Simulation summary

Compound, System, Functional, Remark, Result
amorphous Ga-Zn-O with Ga:Zn = 5:1, "Ga atom (bonded to 4 O at 1.83 to 1.90 Å), defect-free quenched configuration #5", r²SCAN, "such values missed their lab check; a learned potential made the glass; the sign means little, as η is near 1", gallium-71 quadrupolar coupling C_Q 18.1 MHz; quadrupolar asymmetry 1
amorphous Ga-Zn-O with Ga:Zn = 2:1, "Ga atom (bonded to 5 O; to 4 O without the defect; 3.93 Å from the defect) at an O vacancy (charge 0; the missing O was bonded to 2 Ga and 2 Zn; nearest metals Zn at 2.1 Å, Ga at 2.2 Å, Ga at 2.2 Å, Zn at 2.3 Å and Ga at 3.5 Å)", HSE06 on r2SCAN geometries, "such values missed their lab check; a learned potential made the glass; the sign means little, as η is near 1", gallium-71 quadrupolar coupling C_Q -14.4 MHz
amorphous In-Ga-O with In:Ga = 1:5, "Ga atom (bonded to 5 O; 3.56 Å from the defect) at an O vacancy (charge +2; the missing O was bonded to 3 Ga; nearest metals Ga at 1.6 Å, Ga at 2.4 Å, Ga at 3.1 Å, In at 3.3 Å and Ga at 3.6 Å)", r²SCAN, such values missed their lab check; a learned potential made the glass; includes a lasting rearrangement of the glass, gallium-71 quadrupolar coupling C_Q -13.1 MHz; quadrupolar asymmetry 0.86
amorphous Ga-Zn-O with Ga:Zn = 1:1, "Ga atom (neighbours O at 1.82, 1.87 and 1.92 Å; H at 1.54 Å; nearest metal Zn at 2.96 Å; 1.54 Å from the defect) at an O vacancy holding one H (charge -1; as H on metal; the missing O was bonded to 2 Ga and 1 Zn; nearest metals Zn at 1.7 Å, Ga at 1.7 Å, Ga at 2.1 Å, Zn at 3.4 Å and Ga at 3.5 Å)", r²SCAN, such values missed their lab check; a learned potential made the glass; metals trap two of the electrons, gallium-71 quadrupolar coupling C_Q -30.2 MHz; quadrupolar asymmetry 0.28
non-crystalline In–Ga–Zn oxide with [In]:[Ga]:[Zn] = 2:3:1, "Ga atom (neighbours O at 1.77, 1.83, 1.86 and 1.88 Å; nearest metal Ga at 3.03 Å; 2.3 Å from the defect) at interstitial H (charge +1; as a hydroxyl; nearest metals Ga at 2.3 Å, Zn at 2.5 Å, In at 2.6 Å, Ga at 3.0 Å and In at 3.2 Å)", r²SCAN, such values missed their lab check; a learned potential made the glass, gallium-71 quadrupolar coupling C_Q -12.2 MHz; quadrupolar asymmetry 0.28
non-crystalline In–Ga–Zn oxide with [In]:[Ga]:[Zn] = 1:4:1, "Ga atom (neighbours O at 1.83, 1.85 and 1.86 Å; H at 1.57 Å; nearest metal Zn at 3.01 Å; 1.57 Å from the defect) at an O vacancy with one H 3.1 Å away (charge -1; as H on metal; the missing O was bonded to 3 Ga; the metals nearest to the vacant site are Ga at 1.6 Å, Ga at 2.3 Å, Ga at 2.6 Å, Ga at 3.0 Å and Zn at 3.2 Å)", r²SCAN, "such values missed their lab check; a learned potential made the glass; it may ionize in a larger cell; metals trap two of the electrons, and in HSE06 such forms are almost never as stable as charge +1; includes a lasting rearrangement of the glass", gallium-71 quadrupolar coupling C_Q 14.1 MHz; quadrupolar asymmetry 0.28
Ga2O3 with an amorphous structure, "Ga atom (bonded to 4 O; 3.82 Å from the defect) at an O vacancy (charge 0; the missing O was bonded to 3 Ga; nearest metals Ga at 1.7 Å, Ga at 1.7 Å, Ga at 2.1 Å, Ga at 3.1 Å and Ga at 3.2 Å)", HSE06 on r2SCAN geometries, "such values missed their lab check; a learned potential made the glass; the sign means little, as η is near 1", gallium-71 quadrupolar coupling C_Q 22.6 MHz
amorphous Ga-Zn-O with Ga:Zn = 1:2, "Ga atom (bonded to 4 O; 3.70 Å from the defect) at an O vacancy holding one H (charge -1; as H on metal; the missing O was bonded to 1 Ga and 3 Zn; nearest metals Zn at 1.8 Å, Zn at 1.9 Å, Zn at 1.9 Å, Ga at 2.3 Å and Zn at 3.2 Å)", r²SCAN, "such values missed their lab check; a learned potential made the glass; metals trap two of the electrons, and in HSE06 such forms are almost never as stable as charge +1; the sign means little, as η is near 1", gallium-71 quadrupolar coupling C_Q -13.0 MHz; quadrupolar asymmetry 0.98
amorphous In-Ga-O with In:Ga = 1:2, "Ga atom (bonded to 4 O at 1.83 to 1.85 Å), defect-free quenched configuration #7", HSE06 on r2SCAN geometries, "such values missed their lab check; a learned potential made the glass; the sign means little, as η is near 1", gallium-71 quadrupolar coupling C_Q -14.4 MHz
amorphous Ga-Zn-O with Ga:Zn = 1:5, "Ga atom (bonded to 4 O at 1.82 to 1.88 Å), defect-free quenched configuration #4", HSE06 on r2SCAN geometries, such values missed their lab check; a learned potential made the glass, gallium-71 quadrupolar coupling C_Q 9.8 MHz